Computed values

Co4 Ge6 Mn1 (space group I-42m) by r²SCAN (remark: doubtful: it includes the strain energy of another functional's geometry) -> heat of formation -0.10 eV per atom
As1 Cd1 Sb1 Sn1 (space group Cc), substitutional zinc impurity at the cadmium site (Zn_{Cd}), site fraction 1/8 by SevenNet-0 (machine-learned potential) -> substitutional energy -0.09 eV
Pt2 Ta1 (space group Cmcm), (001)-oriented surface, 11.8 Å thin film by r²SCAN -> theoretical band gap 0.00 eV
ordered GaP0.75Sb0.25 (space group Cm), (010)-oriented surface, 4.0 Å thin film by HSE06 -> theoretical band gap 2.36 eV
Ca1 Hg2 (space group P6/mmm), (11-20)-oriented surface, 9.8 Å thin film by HSE06 (remark: doubtful) -> density of states within about 0.2 eV of the Fermi energy 0.541 states/eV per atom
anti-NiAs-type NbN, substitutional tin impurity at the niobium site (Sn_{Nb}), site fraction 1/18 by BEEF-vdW -> density of states within about 0.4 eV of the Fermi energy 0.254 states/eV per atom
orthorhombic SrCuO2, substitutional cadmium impurity at the copper site (Cd_{Cu}), site fraction 1/8 by HSE06 (remark: doubtful: this method may have relaxed the cell to another structure than the given one) -> density of states within about 0.4 eV of the Fermi energy 0.126 states/eV per atom
La3VAlS7 (space group P63), neutral S vacancy (site 1 of 3), 24-atom cell, from the pure elements by HSE06 (remark: not the ground state; doubtful: it includes the strain energy of another functional's geometry) -> E_f 4.23 eV
Mn2Ga2Si, (0001) film, about 10 Å thick (on the ordered crystal's own axes) by r²SCAN -> density of states within about 0.2 eV of the Fermi energy 0.498 states/eV per atom, spin polarisation near the Fermi level -48.91 %, maximum atom-resolved spin moment 3.409 μ_B
Ta2 Zr1 (space group P63/mmc), substitutional tungsten impurity at the tantalum site (W_{Ta}) (6-fold site), site fraction 1/24 by PET-MAD-S 1.6 (machine-learned potential) -> substitutional energy -0.07 eV
As2 Au4 Ba1 (space group C2/m), (100)-oriented surface, 12.0 Å thin film by OFR2 -> density of states within about 0.2 eV of the Fermi energy 0.218 states/eV per atom
ordered Sn0.5Ge0.5Te (space group C2), substitutional thallium impurity at the tin site (Tl_{Sn}) (site 2 of 3), site fraction 1/9 by revTPSS -> theoretical occupied-unoccupied gap 0.000 eV
Ni3 Pt4 W2 (space group C2/m), (001)-oriented surface, 15.1 Å thin film by PBEsol+DMFT -> maximum long-time d-shell magnetic moment in the paramagnetic phase 0.186 μ_B, maximum instantaneous local moment of a d shell 1.052 μ_B, quasiparticle mass enhancement 1.270
TiSnSe2Te2 (space group P2/m) by r2SCAN+D3(BJ) -> cell volume per atom 27.5 Å^3/atom
skutterudite ThPt4Ge12 by r2SCAN+SOC -> density of states within about 0.4 eV of the Fermi energy 0.433 states/eV per atom
Cd3S2Se (space group Cc), (010) surface, 3.6 Å film by HSEsol -> theoretical direct band gap 2.820 eV
Zr3Pd4As4 (space group I-42m) by HSE06 -> cell volume per atom 20.1 Å^3/atom
Sn1 Ti1 Zr2 (space group P4/mmm), neutral vacancy on the titanium sublattice (V_{Ti}), supercell size: 32 atoms by r2SCAN+SOC -> density of states within about 0.4 eV of the Fermi energy 1.173 states/eV per atom
Ni1 Ta8 (space group I4/mmm), (100)-oriented surface, 9.5 Å thin film by HSEsol -> theoretical band gap 0.00 eV
MgZr2 (space group C2/m), (10-11) surface, 13.7 Å film by r²SCAN -> work function φ 3.76 eV
Cu1 Ni6 Pt1 (space group P4/mmm) by MACE-MPA-0 (machine-learned potential) -> cell volume per atom 11.7 Å^3/atom
Mg1 Pt2 Ti2 (space group P4/mbm), (101)-oriented surface, 9.6 Å thin film by HSE06 -> work function φ 3.66 eV
Co1 Ga1 Mn1 Rh1 (space group F-43m) by MACE-MPA-0 (machine-learned potential) (remark: without LO-TO splitting) -> ω_max(Γ) 213 cm-1
Ti8N4O (space group P-4m2), neutral Ti vacancy (next to 1 N and 2 O), 26-atom cell, from the pure elements by rev-vdW-DF2 (remark: doubtful: it includes the strain energy of another functional's geometry) -> E_f 2.62 eV
Ba1 I4 (space group P-1) by PBEsol -> K_0 11 GPa
Ni2 Pt1 Sn4 (space group R-3m) by PET-OMat-S (machine-learned potential) -> heat of formation -0.32 eV per atom
C1 N4 Nb1 Ti4 (space group R3m), neutral vacancy on the nitrogen sublattice (V_{N}) (site 4 of 4), supercell size: 40 atoms by r²SCAN -> mean radial displacement of the defect's first coordination shell (positive outward) 0.004 Å, maximum host-atom displacement 0.054 Å
PbSnS2 (space group P21/c), sheet, 2 layers by HSE06 -> CBM depth below vacuum 2.80 eV
Ga1 Nb1 Zr1 (space group I4/mmm), (100)-oriented surface, 3.8 Å thin film by PBEsol -> theoretical band gap 0.00 eV
VO2 (space group P-1) by PBEsol -> magnetic moment 0.33 μB per atom
Hf1 Rh1 Si1 (space group Pnma), (100)-oriented surface, 12.9 Å thin film by r2SCAN+SOC -> γ_surf 2.66 J/m²
Pd5 V1 (space group Cmmm) by r²SCAN -> theoretical band gap 0.00 eV